formula & case & method & remark & Al 2p3/2 binding energy shift relative to the substrate peak [eV] \\
\hline
clean α-Al$_{2}$O$_{3}$(0001) & surface Al atom (bonded to 3 O, and to C of the adsorbate; 0.3 Å above the adsorbate-free surface's top heavy atom) beside intact adsorbed Pt(MeCp)Me3, coverage 0.73 per nm² & PBEsol ΔSCF on r²SCAN+rVV10 geometries & its lab check passed, but had no case like this & -0.43 \\